Q: What does PBE give for a neutral Cu-on-Mg antisite in MgCu2 [Fd-3m] (24-atom cell, Cu-rich)?
A: The formation energy is 0.31 eV.

Task: estimate the MACE-MPA-0 (machine-learned potential) result for a neutral Sr vacancy in Li4Sr [P63/mmc] (30-atom cell, Li-rich).
Answer: formation energy 1.35 eV